sinoite (disilicon dinitride oxide), C_N-P_Si associate, charge +1, spin 1/2, about C1 symmetry, nucleus: O with 2 Si at 1.62 to 1.63 Å, 2.82 Å from the atom with the most spin by PBEsol on HSE06 geometries -> Fermi contact hyperfine coupling a_iso of ¹⁷O -3.65 MHz, anisotropic ¹⁷O hyperfine coupling constant b (A∥ = a + 2b) -4.40 MHz, ¹⁷O quadrupole coupling constant -4.95 MHz, N↑ − N↓ in the atom's Voronoi cell 0.027 electrons